First-principles data

Crystal & Case & Functional & Remark & Result \\
\hline
elementary step Cu(acac)2(ads) → Cu(CH3C(O)CHC(CH2)O)(acac)(ads) + H(ads) on the Al-terminated (001) surface of θ-CuAl2 precovered with 1.6 CH3CH(CH2)CH3 per nm² & 1.83 nm² cell, acac: acetylacetonate & harmonic transition-state theory on optB88-vdW//rev-vdW-DF2 & the same calculation in rev-vdW-DF2 missed its lab check on clean surfaces' barriers; the surface itself rearranges; counts from the reactant's rearranged layer; may be too fast, as any rise to the separated fragments isn't counted & log10 of the reactive sticking coefficient at 300 °C, neglecting site blocking by the layer 0.0 \\
Ru(C2H5)Cp(CO)2_ads → Ru(CH3CH)Cp(CO)2_ads + H_ads on Ru(0001) precovered with 3.1 nm⁻² C2H5 & cell cross-section 1.59 nm^2 & harmonic transition-state theory on rev-vdW-DF2 & this method missed its lab check on clean surfaces' barriers; the barrier may be too high, as the path starts above the reactants' lowest state; any barrier to entering the layer is left out; may be too fast, as any rise to the separated fragments isn't counted & log10 of the reactive sticking coefficient at 300 °C, neglecting site blocking by the layer 0.0 \\
splitting of surface-bound MoOCl4 into adsorbed MoCl4 and one oxygen adatom on the silicon-terminated (110) face of Mo3Si precovered with 17.7 molybdenum atoms per square nanometer & cell cross-section 1.35 nm^2 & harmonic transition-state theory on RPBE//rev-vdW-DF2 & the saddle has no imaginary mode on a rigid slab; may be too fast, as any rise to the separated fragments isn't counted; a reactant or product has no intact minimum & reactive sticking coefficient at 300 °C (log10) 0.0 \\
reaction Co(acac)2* → Co(CH3C(O)CHC(CH2)O)(acac)* + H* on Co/Si-terminated CoSi(100) precovered with 6.4 Cl per nm² & 1.56 nm² cell, acac: acetylacetonate & harmonic transition-state theory on optB88-vdW//rev-vdW-DF2 & the same calculation in rev-vdW-DF2 missed its lab check on clean surfaces' barriers; any barrier to entering the layer is left out; may be too fast, as any rise to the separated fragments isn't counted & log10 of the reactive sticking coefficient at 300 °C, neglecting site blocking by the layer -7.0 \\
reaction Ti(N(CH3)2)2Cl2* → Ti(N(CH3)2)Cl2* + N(CH3)2* on Si-terminated C54-TiSi2(111) precovered with 7.3 CH3 per nm² & cell cross-section 1.36 nm^2 & harmonic transition-state theory on optB88-vdW//rev-vdW-DF2 & the same calculation in rev-vdW-DF2 missed its lab check on clean surfaces' barriers; the layer has a lower arrangement that the search missed; the surface itself rearranges; counts from the reactant's rearranged layer; the top may be too high, as its layer is in a higher form than the reactant's; may include a further rebuilding of the surface; a lower path, on which other bonds change too, may exist; may be too fast, as any rise to the separated fragments isn't counted & log10 of the reactive sticking coefficient at 300 °C, neglecting site blocking by the layer -32.6 \\
H elimination from Mo((CH3)3CN)2(N(CH3)2)2* to Mo((CH3)3CN)2(CH3NCH2)(N(CH3)2)* + H* on the Mo(110) slab precovered by 4.6 CO species per nm² & cell cross-section 1.75 nm^2 & harmonic transition-state theory on rev-vdW-DF2 & this method missed its lab check on clean surfaces' barriers; any barrier to entering the layer is left out; may be too fast, as any rise to the separated fragments isn't counted & log10 of the reactive sticking coefficient at 300 °C, neglecting site blocking by the layer 0.0 \\
the reaction RhCl(CO)2* → RhCl(CO)* + CO* on Rh(211) precovered with 5.6 Cl per nm² & 1.07 nm² cell & harmonic transition-state theory on r2SCAN+rVV10//rev-vdW-DF2 & the same calculation in rev-vdW-DF2 missed its lab check on clean surfaces' barriers; the layer rearranges into a higher form than its reference, and a lower one may exist; any barrier to entering the layer is left out; the slab's lower magnetic state isn't used; may be too fast, as any rise to the separated fragments isn't counted & log10 of the reactive sticking coefficient at 300 °C, neglecting site blocking by the layer 0.0 \\
surface reaction Rh(CH2CHCH2)(CO)2* ⟶ Rh(CH2CHCH)(CO)2* + H* over Si-terminated MnP-type RhSi (011) (b < a < c) bearing 12.6 Si per nm² of precoverage & cell cross-section 1.58 nm^2 & harmonic transition-state theory on rev-vdW-DF2 & this method missed its lab check on clean surfaces' barriers; the surface itself rearranges; the search may have missed a lower arrangement of the layer; may be too fast, as any rise to the separated fragments isn't counted & reactive sticking coefficient at 300 °C (log10) 0.0 \\
AlCl3* → AlCl2* + Cl* over Al-terminated Al3Ti(110) in the presence of 8.6 CH3 per nm² & cell cross-section 1.4 nm^2 & harmonic transition-state theory on RPBE//rev-vdW-DF2 & the layer has a lower arrangement that the search missed; the barrier may be far too high, as the path may not begin at the reactant's lowest pose; the surface itself rearranges; counts from the reactant's rearranged layer; the top may be too high, as its layer is in a higher form than the reactant's; the layer is metastable; only an estimate, as no saddle converged; may be too fast, as any rise to the separated fragments isn't counted & log10 of the reactive sticking coefficient at 300 °C, neglecting site blocking by the layer -36.1 \\
SiH2I2* → SiHI2* + H* over Si-terminated NbSi2(10-12) in the presence of 3.9 N(CH3)2 per nm² & cell cross-section 1.53 nm^2 & harmonic transition-state theory on r2SCAN+rVV10//rev-vdW-DF2 & the same calculation in rev-vdW-DF2 missed its lab check on clean surfaces' barriers; the surface itself rearranges; the layer rearranges into a higher form than its reference, and a lower one may exist; any barrier to entering the layer is left out; only an estimate, as no saddle converged & log10 of the reactive sticking coefficient at 300 °C, neglecting site blocking by the layer -4.1 \\
dissociation of adsorbed Al(C2H5)3 into adsorbed Al(C2H5)2 and C2H5 on the Al/Sc-terminated Al3Sc(111) surface bearing 5.2 I atoms per nm² & cell cross-section 1.16 nm^2 & harmonic transition-state theory on RPBE//rev-vdW-DF2 & the saddle has no imaginary mode on a rigid slab; any barrier to entering the layer is left out; may be too fast, as any rise to the separated fragments isn't counted & log10 of the reactive sticking coefficient at 300 °C, neglecting site blocking by the layer -16.1 \\
the reaction Si3H8* → SiH3SiH2SiH2* + H* on Si-terminated tetragonal MoSi2(112) precovered with 1.8 C6H6 per nm² & 1.65 nm² cell & harmonic transition-state theory on r2SCAN+rVV10//rev-vdW-DF2 & the same calculation in rev-vdW-DF2 missed its lab check on clean surfaces' barriers; any barrier to entering the layer is left out & log10 of the reactive sticking coefficient at 300 °C, neglecting site blocking by the layer -5.4 \\
reaction SiH3Cl* → SiH3* + Cl* on Si-terminated IrSi(011) (axes b < a < c) precovered with 4.4 PF3 per nm² & cell cross-section 1.57 nm^2 & harmonic transition-state theory on RPBE//rev-vdW-DF2 & only an estimate, as no saddle converged & log10 of the reactive sticking coefficient at 300 °C, neglecting site blocking by the layer -20.6 \\
reaction Ni(dmap)2* → Ni(CH3N(CH3)CH2C(CH3)O)(dmap)* + H* on Ni/Si-terminated NiSi(111) precovered with 2.6 N(CH3)2 per nm² & 1.54 nm² cell, dmap: 1-dimethylamino-2-propoxide & harmonic transition-state theory on rev-vdW-DF2 & this method missed its lab check on clean surfaces' barriers; the layer rearranges into a higher form than its reference, and a lower one may exist; a lower path, on which other bonds change too, may exist; any barrier to entering the layer is left out; may be too fast, as any rise to the separated fragments isn't counted & log10 of the reactive sticking coefficient at 300 °C, neglecting site blocking by the layer -0.5 \\
the reaction RuCl4* → RuCl3* + Cl* on Al-terminated RuAl(100) precovered with 16.7 H per nm² & 1.07 nm² cell & harmonic transition-state theory on optB88-vdW//rev-vdW-DF2 & the same calculation in rev-vdW-DF2 missed its lab check on clean surfaces' barriers; the layer rearranges into a higher form than its reference, and a lower one may exist; any barrier to entering the layer is left out; may be too fast, as any rise to the separated fragments isn't counted & log10 of the reactive sticking coefficient at 300 °C, neglecting site blocking by the layer 0.0 \\
CH3CH2OH(ads) → CH2CH2OH(ads) + H(ads) on Ir(111) at a CH2CHCH2 precoverage of 2.9 nm⁻² & cell cross-section 1.03 nm^2 & harmonic transition-state theory on RPBE//rev-vdW-DF2 & any barrier to entering the layer is left out & log10 of the reactive sticking coefficient at 300 °C, neglecting site blocking by the layer -21.9 \\
the reaction Ni(CH2CHCH2)(Cp)* → Ni(CH2CHCH)(Cp)* + H* on Ni-terminated δ-Ni2Si(100) (axes b < a < c) precovered with 7.6 H per nm² & 1.05 nm² cell & harmonic transition-state theory on rev-vdW-DF2 & this method missed its lab check on clean surfaces' barriers; the barrier may be too high, as the path starts above the reactants' lowest state; the layer rearranges into a higher form than its reference, and a lower one may exist; may be too fast, as any rise to the separated fragments isn't counted & log10 of the reactive sticking coefficient at 300 °C, neglecting site blocking by the layer 0.0 \\
Co(CO)3(NO)_ad → Co(CO)2(NO)_ad + CO_ad on Co-precovered CoSi2(111) (Si-term., 5.4 Co_ad/nm²) & cell cross-section 1.12 nm^2 & harmonic transition-state theory on optB88-vdW//rev-vdW-DF2 & the same calculation in rev-vdW-DF2 missed its lab check on clean surfaces' barriers; no saddle was found on the path; may be too fast, as any rise to the separated fragments isn't counted & reactive sticking coefficient at 300 °C (log10) 0.0 \\
SiHI3* → SiHI2* + I* on Si-terminated HfSi(210) (b < c < a) & - & harmonic transition-state theory on optB88-vdW//rev-vdW-DF2 & the same calculation in rev-vdW-DF2 missed its lab check on barriers; it probably has a faster way to split; further bonds break past the saddle & reactive sticking coefficient at 300 °C (log10) 0.0 \\
RuO4* dissociating into RuO3* and O* on Ru/Si-terminated RuSi (CsCl type) (110) precovered with 16.5 Ru per square nanometre & cell cross-section 0.97 nm^2 & harmonic transition-state theory on optB88-vdW//rev-vdW-DF2 & the same calculation in rev-vdW-DF2 missed its lab check on clean surfaces' barriers; the surface itself rearranges; the program warned about an electronic state; may be too fast, as any rise to the separated fragments isn't counted & reactive sticking coefficient at 300 °C (log10) 0.0 \\
the reaction AlCl3* → AlCl2* + Cl* on Al-terminated Al3Ta(110) precovered with 15.1 F per nm² & 1.4 nm² cell & harmonic transition-state theory on rev-vdW-DF2 & this method missed its lab check on clean surfaces' barriers; the surface itself rearranges; counts from the reactant's rearranged layer; the search may have missed a lower arrangement of the layer; may include a further rebuilding of the surface; any barrier to entering the layer is left out; may be too fast, as any rise to the separated fragments isn't counted & log10 of the reactive sticking coefficient at 300 °C, neglecting site blocking by the layer 0.0 \\
IrF6(ad) → IrF5(ad) + F(ad) on Al/Ir-terminated IrAl(110) precovered with CH3 at 6.8 × 10¹⁴ cm⁻² & cell cross-section 1.02 nm^2 & harmonic transition-state theory on optB88-vdW//rev-vdW-DF2 & the same calculation in rev-vdW-DF2 missed its lab check on clean surfaces' barriers; the saddle has no imaginary mode on a rigid slab; any barrier to entering the layer is left out; may be too fast, as any rise to the separated fragments isn't counted & log10 of the reactive sticking coefficient at 300 °C, neglecting site blocking by the layer 0.0 \\
Ni(CH2CHCH2)2* → Ni(CH2CHCH2)(CH2CCH2)* + H* over Si-terminated NiSi2(111) in the presence of 5.2 CH2CHCH2 per nm² & cell cross-section 1.15 nm^2 & harmonic transition-state theory on rev-vdW-DF2 & this method missed its lab check on clean surfaces' barriers; the layer has a lower arrangement that the search missed; the surface itself rearranges; the search may have missed a lower arrangement of the layer; may be too fast, as any rise to the separated fragments isn't counted & log10 of the reactive sticking coefficient at 300 °C, neglecting site blocking by the layer -21.7 \\
the reaction SiH2Cl2* → SiH2Cl* + Cl* on Si-terminated TaSi2(10-12) precovered with 6.5 I per nm² & 1.53 nm² cell & harmonic transition-state theory on rev-vdW-DF2 & this method missed its lab check on clean surfaces' barriers; the layer rearranges into a higher form than its reference, and a lower one may exist; the search may have missed a lower arrangement of the layer & log10 of the reactive sticking coefficient at 300 °C, neglecting site blocking by the layer -18.7 \\